Rh (space group Fm-3m), free-standing 1.14 nm thick (100) film, 6 atomic layers, with 6.9 O atoms/nm² adsorbed in an ordered layer on the top face
functional: r2SCAN meta-GGA
remark: not checked against measurements
[E(slab + n O) − E(slab) − (n/2) E(O2)]/n without ZPE: -1.96 eV

Ru (space group P63/mmc), free-standing 0.7 nm thick (10-10) film, 6 atomic layers, both faces Ru-terminated and cut 0.78 Å above the next layer, with 8.7 O atoms/nm² adsorbed in an ordered layer on the top face
functional: PBEsol on rescaled r2SCAN geometries
remark: not checked against measurements
[E(slab + n O) − E(slab) − (n/2) E(O2)]/n without ZPE: -2.66 eV

CoSi2 (space group Fm-3m), free-standing 1.13 nm thick (110) film, 6 atomic layers, with 5 O atoms/nm² adsorbed in an ordered layer on the top face
functional: r2SCAN meta-GGA
remark: not checked against measurements
[E(slab + n O) − E(slab) − (n/2) E(O2)]/n without ZPE: -3.69 eV

CoAl (space group Pm-3m), free-standing 0.8 nm thick (110) film, 4 atomic layers, with 8.9 O atoms/nm² adsorbed in an ordered layer on the top face
functional: GGA-PBEsol
remark: not checked against measurements
[E(slab + n O) − E(slab) − (n/2) E(O2)]/n without ZPE: -3.39 eV

TiSi2 (space group Fddd), free-standing 0.64 nm thick (001) film, with a the shortest axis and c the longest, 3 atomic layers, with 5.1 O atoms/nm² adsorbed in an ordered layer on the top face
functional: PBEsol on rescaled r2SCAN geometries
remark: not checked against measurements
[E(slab + n O) − E(slab) − (n/2) E(O2)]/n without ZPE: -3.72 eV

Ir (space group Fm-3m), free-standing 0.68 nm thick (110) film, 5 atomic layers, with 9.5 O atoms/nm² adsorbed in an ordered layer on the top face
functional: PBEsol on rescaled r2SCAN geometries
remark: not checked against measurements
[E(slab + n O) − E(slab) − (n/2) E(O2)]/n without ZPE: -2.10 eV